First-principles data

When rhombohedral Cl3 Ni1 Tl1 in R-3m, #166 is calculated with r2SCAN+rVV10, the net magnetization is 0.00 Bohr magnetons per atom. We ran r²SCAN on tetragonal Ge1 In1 N4 P1 in I-4, #82 and found that its volume is 12.4 A^3/atom. We ran r2SCAN+rVV10 on Ta3Co2Si2Te2 in R3m (remark: the magnetic order is undecided) and found that its largest local moment is 0.24 μB, its magnetization is 0.03 T, its modulus of the electron spin polarization P(E_F) is 2 % and its FM stabilisation energy against the most favourable competing order is 0.0 meV per magnetic atom. When tetragonal In1 Os2 Zn2 in I4/mmm, #139 is calculated with r²SCAN, the net magnetization is 0.00 Bohr magnetons per atom. We ran r²SCAN on hexagonal Al1 Gd1 Pd1 in P-62m, #189 (remark: the magnetic order is undecided) and found that its net magnetization is 2.46 Bohr magnetons per atom. We ran r²SCAN on Ti2Pt3Sn3 in P63/mcm (no spin) and found that its volume is 19.0 A^3/atom. When V2Si2O7 in C2/m is calculated with r²SCAN, the calculated E_g^dir is 0.98 eV. When orthorhombic Ni5 Sb5 Sc2 Y3 in Imm2, #44 is calculated with r²SCAN, the volume is 20.2 A^3/atom.